Simulation summary

Within PBEsol, ordered Na0.25Li0.75HSe (space group P2) is found to have an avg. distance from Li to its 4 NNs of 2.624 Å and an avg. distance from Na to its 4 NNs of 2.828 Å.